Task: estimate the PET-OMat-S (machine-learned potential) result for CaLaPd$_{2}$As$_{2}$ (space group #164).
Answer: average volume per atom 22.3 Å³/atom

Task: estimate the LDA result for Sn2PbSi (space group P3m1).
Answer: average volume per atom 31.0 Å³/atom

Task: estimate the AM05 result for AgCu$_{2}$Al$_{2}$ (space group #156).
Answer: average volume per atom 14.8 Å³/atom

Task: estimate the r²SCAN result for La$_{3}$ZnIn$_{2}$ (space group #123).
Answer: average volume per atom 29.5 Å³/atom